Calculated properties

## InAl3P4 (Pm), B substituting for Al (site 2 of 3), 1 in 12
HSE06 results
remark: doubtful: it includes the strain energy of another functional's geometry
substitution energy: 1.81 eV

## tetragonal LiRbTe (#129), barium atom occupying a rubidium lattice site (Ba_{Rb}), site fraction 1/16
r²SCAN+D3(BJ) results
substitution energy: 0.66 eV

## orthorhombic SrN6 (#70), sulfur atom occupying a nitrogen lattice site (S_{N}) (3-fold site), site fraction 1/36
SCAN+rVV10 results
remark: doubtful: it includes the strain energy of another functional's geometry
substitution energy: 1.10 eV

## orthorhombic Al3Pd5 (#55), lithium atom occupying an aluminum lattice site (Li_{Al}) (8-fold site), site fraction 1/12
PBEsol results
substitution energy: 0.84 eV

## C15 Co2Ta, vanadium atom occupying a cobalt lattice site, site fraction 1/16
r2SCAN results
substitution energy: -0.22 eV

## tetragonal WGe2 (#139), palladium atom occupying a tungsten lattice site (Pd_{W}), site fraction 1/9
BLYP results
remark: doubtful: it includes the strain energy of another functional's geometry
substitution energy: 0.07 eV

## tetragonal CdSiP2 (#122), tantalum atom occupying a cadmium lattice site (Ta_{Cd}), site fraction 1/10
r2SCAN results
substitution energy: 2.01 eV

## monoclinic SnMnNa2O4 (#10), iron atom occupying a manganese lattice site (Fe_{Mn}), site fraction 1/4
PBEsol results
substitution energy: 0.88 eV

## BaSrPt (F-43m), Co substituting for Pt, 1 in 8
mBEEF results
remark: doubtful: it includes the strain energy of another functional's geometry
substitution energy: 3.55 eV

## tetragonal ZnRuZr2 (#123), platinum atom occupying a ruthenium lattice site (Pt_{Ru}), site fraction 1/8
PET-OMat-S (machine-learned potential) results
substitution energy: -0.64 eV

## cubic Co2MnGe (#225), chromium atom occupying a cobalt lattice site (Cr_{Co}), site fraction 1/16
PBEsol results
remark: doubtful
substitution energy: 0.36 eV

## tetragonal Zn2ZrHf (#123), sodium atom occupying a zirconium lattice site (Na_{Zr}), site fraction 1/8
PBEsol results
remark: doubtful
substitution energy: 1.84 eV

## monoclinic Ni4Pt4Ge5Si3 (#8), iron atom occupying a nickel lattice site (Fe_{Ni}) (next to 3 Ge and 3 Si), site fraction 1/8
PBEsol results
substitution energy: 0.03 eV

## monoclinic SnZr5Sb2 (#15), indium atom occupying a tin lattice site (In_{Sn}), site fraction 1/4
MACE-MPA-0 (machine-learned potential) results
substitution energy: 0.55 eV

## hexagonal BiInMg14 (#187), silver atom occupying a magnesium lattice site (Ag_{Mg}) (next to 1 Bi, 1 In and 10 Mg), site fraction 1/42
GAM results
substitution energy: -0.16 eV

## half-Heusler RhScTe, palladium atom occupying a rhodium lattice site (Pd_{Rh}), site fraction 1/8
r²SCAN+rVV10 results
substitution energy: 1.10 eV

## cubic Al2Sc6N (#225), gallium atom occupying an aluminum lattice site (Ga_{Al}), site fraction 1/8
r²SCAN+rVV10 results
substitution energy: -0.38 eV

## monoclinic Sc6SiS5 (#12), indium atom occupying a silicon lattice site (In_{Si}), site fraction 1/4
PBEsol results
substitution energy: 1.79 eV

## tetragonal AlPt3 (#127), hafnium atom occupying an aluminum lattice site (Hf_{Al}), site fraction 1/8
OFR2 results
remark: doubtful: it includes the strain energy of another functional's geometry
substitution energy: -1.39 eV

## orthorhombic Al3Zn4La2Si (#21), magnesium atom occupying a zinc lattice site (Mg_{Zn}) (site 2 of 3), site fraction 1/12
MACE-MPA-0 (machine-learned potential) results
substitution energy: 0.54 eV

## orthorhombic Ti3SiO (#63), germanium atom occupying a silicon lattice site (Ge_{Si}), site fraction 1/6
r2SCAN results
substitution energy: 0.28 eV

## cubic RhLaBa2O6 (#225), sulfur atom occupying an oxygen lattice site (S_{O}), site fraction 1/18
r2SCAN results
substitution energy: 2.49 eV

## tetragonal Ag6GeSO8 (#141), molybdenum atom occupying a silver lattice site (Mo_{Ag}) (5-fold site), site fraction 1/12
r2SCAN results
remark: doubtful: the run may have ended in a false, metastable or unconverged electronic or spin state
substitution energy: 0.36 eV

## benitoite-type BaSi4O9, ruthenium atom occupying a silicon lattice site (Ru_{Si}) (4-fold site), site fraction 1/8
HSE06 results
substitution energy: 7.16 eV